Simulation summary

| Crystal | System | Method | Remark | Result |
|---|---|---|---|---|
| a free-standing (110) film of 6 cation layers cut from tetragonal (P42/nmc) Hf0.5Zr0.5O2 | indexed on a 3.6 × 3.6 × 5.2 Å cell, Hf and Zr in alternate planes, with 1 × (O replaced by NH) on each face per 26 Å² cell | r2SCAN+rVV10 | not checked against measurements; it may have no barrier to the lower form; only metastable | mean QTAIM charge of the cations in cation plane 1 from the surface (top and bottom averaged) 2.56 e; mean QTAIM charge of the cations in cation plane 2 from the surface (top and bottom averaged) 2.67 e; mean QTAIM charge of the cations in cation plane 3 from the surface (top and bottom averaged) 2.67 e |
| free-standing (112) slab of tetragonal (P42/nmc) HfO₂ with 8 cation layers | Miller indices referred to a 3.6 × 3.6 × 5.2 Å cell, under -3% biaxial strain, clean surfaces | r2SCAN+rVV10 | not checked against measurements; it may have no barrier to the lower form; only metastable | mean QTAIM charge of the cations in cation plane 1 from the surface (top and bottom averaged) 2.61 e; mean QTAIM charge of the cations in cation plane 2 from the surface (top and bottom averaged) 2.62 e; mean QTAIM charge of the cations in cation plane 3 from the surface (top and bottom averaged) 2.67 e; mean QTAIM charge of the cations in cation plane 4 from the surface (top and bottom averaged) 2.65 e |